Calculated properties

Au2GeS3 (Cmc21) by r²SCAN+rVV10 -> number of electrons in occupied 5d states per Au atom 9.6, occupied Au 5d band center relative to the valence band maximum -3.44 eV, number of electrons in occupied 4s states per Ge atom 1.2, occupied Ge 4s band center relative to the valence band maximum -11.03 eV, number of electrons in occupied 4p states per Ge atom 2.2, number of electrons in occupied 3p states per S atom 4.5
HfPd6Cu2 (C2/m) by r²SCAN -> number of electrons in occupied 5d states per Hf atom 2.8, occupied Hf 5d band center relative to the Fermi level -3.42 eV, number of electrons in occupied 4d states per Pd atom 9.3, occupied Pd 4d band center relative to the Fermi level -2.98 eV, number of electrons in occupied 3d states per Cu atom 9.7, occupied Cu 3d band center relative to the Fermi level -2.49 eV
Y2CuZn16 (R3m) by r²SCAN -> number of electrons in occupied 4d states per Y atom 3.0, occupied Y 4d band center relative to the Fermi level -2.07 eV, number of electrons in occupied 3d states per Cu atom 9.8, occupied Cu 3d band center relative to the Fermi level -3.09 eV, number of electrons in occupied 3d states per Zn atom 10, occupied Zn 3d band center relative to the Fermi level -7.74 eV
La2CuPtO6 (C2/m) by r²SCAN+U -> number of electrons in occupied 5d states per La atom 1.1, occupied La 5d band center relative to the valence band maximum -3.25 eV, number of electrons in occupied 4f states per La atom 0.2, occupied La 4f band center relative to the valence band maximum -2.39 eV, number of electrons in occupied 3d states per Cu atom 9.2, occupied Cu 3d band center relative to the valence band maximum -3.85 eV
La3YS4 (C2/m) by r²SCAN -> number of electrons in occupied 5d states per La atom 2.1, number of electrons in occupied 4f states per La atom 0.2, occupied La 4f band center relative to the Fermi level -2.43 eV, number of electrons in occupied 4d states per Y atom 2.0, number of electrons in occupied 3p states per S atom 4.5, occupied S 3p band center relative to the Fermi level -4.84 eV
Ca9In4H (I4/m) by r²SCAN -> number of electrons in occupied 5s states per In atom 1.6, occupied In 5s band center relative to the Fermi level -5.16 eV, number of electrons in occupied 5p states per In atom 3.6, occupied In 5p band center relative to the Fermi level -1.02 eV, number of electrons in occupied 1s states per H atom 1.6, occupied H 1s band center relative to the Fermi level -4.70 eV
Sr8In2Sn (Immm) by r²SCAN -> number of electrons in occupied 5s states per In atom 1.6, occupied In 5s band center relative to the Fermi level -5.22 eV, number of electrons in occupied 5p states per In atom 3.8, occupied In 5p band center relative to the Fermi level -1.10 eV, number of electrons in occupied 5s states per Sn atom 1.8, occupied Sn 5s band center relative to the Fermi level -7.08 eV
Fe(SeO4)F (P-1) by r²SCAN+U -> number of electrons in occupied 2p states per F atom 5.7, occupied F 2p band center relative to the valence band maximum -3.09 eV
CaCoZnGa2 (P4/mmm) by r²SCAN -> number of electrons in occupied 4p states per Ga atom 2.6, occupied Ga 4p band center relative to the Fermi level -2.89 eV
La2RuOsP2O2 (P-4m2) by r²SCAN -> number of electrons in occupied 5d states per Os atom 7.2, occupied Os 5d band center relative to the Fermi level -2.92 eV, number of electrons in occupied 3p states per P atom 3.4, occupied P 3p band center relative to the Fermi level -4.33 eV, number of electrons in occupied 2p states per O atom 4.6, occupied O 2p band center relative to the Fermi level -3.81 eV
Sr2In3Ge (Cm) by r²SCAN -> number of electrons in occupied 5s states per In atom 1.3, occupied In 5s band center relative to the Fermi level -5.53 eV, number of electrons in occupied 5p states per In atom 2.3, occupied In 5p band center relative to the Fermi level -2.54 eV, number of electrons in occupied 4s states per Ge atom 1.5, occupied Ge 4s band center relative to the Fermi level -8.30 eV
Ca2AgAu7 (P-4m2) by r²SCAN -> number of electrons in occupied 4d states per Ag atom 9.9, occupied Ag 4d band center relative to the Fermi level -4.68 eV, number of electrons in occupied 5d states per Au atom 9.8, occupied Au 5d band center relative to the Fermi level -4.53 eV
MnSeO4·H2O (C2/c) by r²SCAN+U -> number of electrons in occupied 3d states per Mn atom 5.1, occupied Mn 3d band center relative to the valence band maximum -2.17 eV, number of electrons in occupied 1s states per H atom 0.4, occupied H 1s band center relative to the valence band maximum -8.47 eV, number of electrons in occupied 4p states per Se atom 1.4, occupied Se 4p band center relative to the valence band maximum -6.80 eV
BaAg2SiTe2S2 (C2) by r²SCAN+rVV10 -> number of electrons in occupied 4d states per Ag atom 9.9, occupied Ag 4d band center relative to the valence band maximum -4.22 eV, number of electrons in occupied 5p states per Ba atom 6.0, occupied Ba 5p band center relative to the valence band maximum -13.53 eV, number of electrons in occupied 3p states per Si atom 2.3, number of electrons in occupied 5s states per Te atom 1.8
La3Cu4Zn7 (C2/m) by r²SCAN -> number of electrons in occupied 3d states per Zn atom 10, occupied Zn 3d band center relative to the Fermi level -7.38 eV
Ca3Au8Bi (P3m1) by r²SCAN -> number of electrons in occupied 5d states per Au atom 9.8, occupied Au 5d band center relative to the Fermi level -4.67 eV, number of electrons in occupied 6s states per Bi atom 1.9, occupied Bi 6s band center relative to the Fermi level -11.00 eV, number of electrons in occupied 6p states per Bi atom 3.9, occupied Bi 6p band center relative to the Fermi level -2.76 eV